DFT results

Crystal & Symmetry & Case & Theory & Remark & γ$_{surf}$ [J/m^2] \\
\hline
Ta3Ni7 & P-1 & (101) surface, no spin & r2SCAN+rVV10 & - & 3.2 \\
(10$\bar{1}$0) Sc$_{5}$Pb$_{3}$ surface & #193 & - & r2SCAN & - & 1.1 \\
(215) Ti$_{4}$NbCo$_{5}$ surface & #123 & - & r2SCAN & - & 2.7 \\
LiY3Te4 & R-3m & (0001) surface & r2SCAN+rVV10 & - & 0.3 \\
(123) Na$_{3}$Cd$_{11}$ surface & #71 & - & r2SCAN+rVV10 & perhaps lowered by a distortion & 0.6 \\
(0001) hexagonal Ni$_{3}$In surface & - & - & r2SCAN & - & 1.6 \\
(111) Ca$_{2}$HoTaO$_{6}$ surface & #14 & - & r2SCAN & - & 1.3 \\
(211) ZnIn$_{2}$SnSb$_{4}$ surface & #121 & - & r2SCAN & - & 0.5 \\
(102) MgCdZn$_{2}$Te$_{4}$ surface & #121 & - & r2SCAN & - & 0.3 \\
(331) Mn$_{3}$Sn surface & #225 & - & r2SCAN & - & 1.1 \\
Mn3Si & Pm-3n & (210) surface & r2SCAN & - & 1.5 \\
(11$\bar{2}$0) CaZn$_{2}$F$_{6}$ surface & #162 & - & r2SCAN+rVV10 & - & 0.8 \\
(11$\bar{2}$3) ZnIn$_{4}$P$_{4}$S surface & #160 & - & r2SCAN & may be polar & 0.8 \\
(021) Sc$_{3}$Co$_{2}$Ge$_{3}$ surface & #63 & ISPIN = 1 & PBEsol & - & 1.6 \\
(001) FeAl$_{4}$Si surface & #140 & ISPIN = 1 & r2SCAN & - & 1.6 \\
(0001) Nb$_{3}$Mo$_{3}$AlSn surface & #146 & - & r2SCAN & - & 2.5 \\